{"compound": "Sc2Si", "space_group": "I4/mmm, no. 139", "method": "r²SCAN", "largest atomic moment [μB]": 0.17, "magnetisation [T]": 0.11, "size of the spin polarisation at Fermi level [%]": 34, "lead of parallel spins over the best other order [meV per magnetic atom]": 4}
{"compound": "Mn2FeRe2F15", "space_group": "Cc, no. 9", "method": "r2SCAN+U", "largest atomic moment [μB]": 4.10, "magnetisation [T]": 0.00}